With DFT-PBEsol, we obtain for the FeMnSi (10-10) surface [P-62m, hexagonal] (10.9 Å film) a work function φ of 4.65 eV. With DFT-HSE06, we obtain for the Au4Nb (100) surface [I4/m, tetragonal] (9.6 Å film) a work function φ of 4.97 eV.